First-principles data

crystal, space group, method, log moment slope with log volume, hydrostatic bulk modulus [GPa]
Y5MgIn3, P63/mcm, r²SCAN, -0.95, 56.4